DFT (r2SCAN) gives the (100) surface of CaMgAg5 (space group I-4m2) (7.1 Å film) a work function of 4.0 eV.

DFT (r2SCAN) predicts that the (1 0 1) facet of tetragonal CrRh2 (space group I4/mmm, #139) (12.9 Å thick) has a work function of 4.5 eV.

DFT (r2SCAN) predicts that the (1 1 0) facet of tetragonal Pt3Rh5 (space group P4/mmm, #123) (5.7 Å thick) has a work function of 5.3 eV.

hybrid DFT (HSE06) predicts that the (3 1 1) facet of cubic BaBi3 (space group Pm-3m, #221) (9.1 Å thick) has a work function of 3.2 eV.

DFT (PBEsol) gives the (100) surface of CoPdNi (space group C2/m) (10.6 Å film) a work function of 4.9 eV.

DFT (r2SCAN) predicts that the (1 1 0) facet of tetragonal Au5Ti3 (space group P4/mmm, #123) (4.8 Å thick) has a work function of 4.5 eV.

DFT (PBEsol) predicts that the (10-11) facet of rhombohedral Ir2PdY4 (space group R-3m, #166) (8.2 Å thick) has a work function of 2.8 eV.

DFT (PBEsol) predicts that a slab model of the (010) surface of Ca3N6YZr2 (~10 Å slab cut parallel to the {11-20} planes of the hexagonal parent structure) has a work function of 3.8 eV.

DFT (LDA) gives a neutral Ge-on-As antisite (site 4 of 4) in a sheet of GeAs2 (48-atom cell) a work function of 4.9 eV.

hybrid DFT (HSE06) predicts that the (1 0 0) facet of tetragonal Ge2LaRhZn (space group I-4m2, #119) (4.2 Å thick) has a work function of 3.6 eV.

hybrid DFT (HSE06) predicts that the (110) surface of La4Ag3Cu (space group P4/mmm) (5.2 Å film) has a work function of 2.8 eV.

optB88-vdW predicts that the (0 0 1) facet of orthorhombic IrRu5Ti6 (space group Immm, #71) (19.4 Å thick) has a work function of 4.2 eV.